## KPtAs (space group P6<sub>3</sub>/mmc, #194)
r2SCAN results
magnetic moment per atom: 0.00 μB/atom

## TiMn<sub>4</sub>BeGa<sub>2</sub> (space group R3m, #160)
r2SCAN results
formation energy per atom: -0.14 eV per atom

## CsCoFeO<sub>4</sub> (space group P6<sub>3</sub>, #173)
r2SCAN results
density ρ: 4.10 g/cm^3
formation energy with respect to competing phases: 11 meV per atom
cohesion energy: 4.60 eV per atom

## tetragonal URh2Be2 (space group P4/nmm)
r2SCAN results
formation energy per atom: -0.48 eV per atom

## Li<sub>3</sub>La<sub>3</sub>P<sub>4</sub> (space group R-3m, #166)
r²SCAN+rVV10 results
mean atomic volume: 21.7 Å3/atom

## Mg3Fe3O8 (space group R-3m)
r²SCAN+U results
remark: the magnetic order is undecided
magnetic moment per atom: 0.43 μB/atom

## InIrS (space group P2<sub>1</sub>/c, #14)
r2SCAN results
density ρ: 10.16 g/cm^3
formation energy with respect to competing phases: 154 meV per atom
cohesion energy: 4.48 eV per atom

## ZrOs<sub>2</sub> (space group P6<sub>3</sub>/mmc, #194)
r2SCAN results
incompressibility: 280 GPa

## Ag<sub>4</sub>BeF<sub>4</sub> (space group I-42m, #121)
HSE06 results
density ρ: 5.99 g/cm^3
formation energy with respect to competing phases: 27 meV per atom

## Ba<sub>3</sub>Ni<sub>3</sub>ReO<sub>12</sub> (space group Cm, #8)
r²SCAN+U results
density ρ: 6.39 g/cm^3
formation energy with respect to competing phases: 129 meV per atom

## K3SeS2 (space group P-62m)
r²SCAN+rVV10 results
remark: without LO-TO splitting
highest Γ-point phonon frequency: 454 1/cm

## AgC (space group P-6m2)
HSE06 results
calculated energy gap: 1.51 eV